At the r2SCAN on HSE06 geometries level, interstitial H in zinc-blende SiGe (F-43m) (an ordered alloy, charge 0, spin 1/2, about C3v symmetry, nucleus: Ge with 4 Si at 2.40 to 2.42 Å, 4.0 Å from the atom with the most spin, mean of 3 alike) (remark: this charge is never the stable one; probably depends on the cell's size; sensitive to the k-mesh; the isotropic part lacks core polarization) shows an a_iso(⁷³Ge) of -2.83 MHz and a ⁷³Ge axial hyperfine parameter b (defined by A∥ = a + 2b) of -1.46 MHz.
At the DD-PBE0 on HSE06 geometries level, an aluminum-on-germanium substitution (Al_{Ge}) in argutite (GeO2) (charge 0, spin 1/2, about Cs symmetry, nucleus: Ge with 6 O at 1.83 to 2.02 Å, 2.02 Å from the atom with the most spin) (remark: the isotropic part lacks core polarization) shows an a_iso(⁷³Ge) of 5.23 MHz and a ⁷³Ge axial hyperfine parameter b (defined by A∥ = a + 2b) of 0.18 MHz.